First-principles data

GGA-PBEsol predicts that Ga$_3$AgSr (No. 107) has a mean density of states in a window of roughly ±0.2 eV centred on E$_F$ of 0.341 states/eV per atom, a Hill-averaged shear modulus G$_H$ of 29.76 GPa, a Young's modulus (Voigt–Reuss–Hill average) of 76.84 GPa, a C11 of 99.44 GPa, a C12 of 25.87 GPa and a C13 of 51.45 GPa.
M06-HF gives rock salt MgSe ((110)-plane biaxial strain: +4.5%) a calculated E$_{gap}$ of 6.92 eV. Experiment gives unstrained MgSe (zinc blende, F-43m) a band gap of 4.05 eV (300 K).
r²SCAN predicts that Be2Sn2P3As (C2) (-1.2% biaxial strain in the (001) plane) has a calculated E$_{gap}$ of 1.08 eV.
r²SCAN gives Zn$_2$SrN$_2$ (No. 164) an a-axis lattice constant of 3.534 Å, a unit cell dimension c of 6.235 Å, a mass density of 6.066 g/cm^3 and a mean nearest-neighbour distance of 2.233 Å.